{"compound": "As1 Ga1", "system": "point defect H_i, charge 0, spin 1/2, about C3v symmetry, nucleus: As with 4 Ga at 2.43 to 2.46 Å, 3.63 Å from the atom with the most spin, mean of 3 alike", "method": "r2SCAN on HSE06 geometries", "remark": "this charge is never the stable one", "⁷⁵As nuclear quadrupole coupling constant [MHz]": -13.5, "site spin magnetisation (Voronoi-cell integration) [electrons]": 0.011}